Computed values

Q: What does r²SCAN give for lithium lanthanum nickel nitride (Li5La2Ni2N4) (I4/mmm) (remark: the magnetic order is undecided)?
A: The highest magnetic moment on any atom is 0.41 μB, the magnetic polarization J is 0.06 T, the magnitude of the spin polarisation P at the Fermi energy is 100 % and the energy of the lowest non-ferromagnetic order relative to the ferromagnetic state is 3 meV per magnetic atom.

Q: What does r²SCAN give for ordered Ba0.5Sr0.5NbO3 (P4/mmm)?
A: The ρ_calc is 6.25 g/cm^3, the energy relative to the most stable decomposition products is 1 meV per atom, the cohesive energy per atom is 6.48 eV/atom and the DOS at EF is 0.25 per eV per atom.

Q: What does r2SCAN+U+rVV10 give for manganese indium bromide (MnInBr3) (Pnma)?
A: The formation enthalpy is -1.05 eV/atom.

Q: What does r²SCAN give for RbFe2Cl2F5 (I4/mmm)?
A: The ρ_calc is 3.38 g/cm^3, the energy relative to the most stable decomposition products is 77 meV per atom and the cohesive energy per atom is 4.00 eV/atom.

Task: estimate the HSE result for thallium ytterbium iodide (TlYbI3) (R-3).
Answer: calculated energy band gap 2.99 eV

Q: What does r2SCAN+rVV10 give for Sr2C6(CO3)F2 (Amm2)?
A: The modulus of elasticity in shear is 40 GPa and the E is 102 GPa.

Task: estimate the HSE result for cesium beryllium oxide (Cs2BeO2) (P21/c).
Answer: net spin moment 0.00 μB/atom

Q: What does r2SCAN+rVV10 give for cobalt nickel hydride (Co3NiH2) (P4/mmm)?
A: The ρ_calc is 8.47 g/cm^3, the energy relative to the most stable decomposition products is 85 meV per atom, the cohesive energy per atom is 4.02 eV/atom and the DOS at EF is 0.57 per eV per atom.